{"formula": "Pb10Mg2Te3Se6S3", "sg": "I4/mmm, #139", "xc": "hybrid DFT (HSE06)", "remark": "doubtful: the cell and its end members may not have kept one structure", "ΔE_mix vs. P4/mmm Pb5MgSe3S3 and P4/mmm Pb5MgTe3Se3 [meV/atom]": 10.40}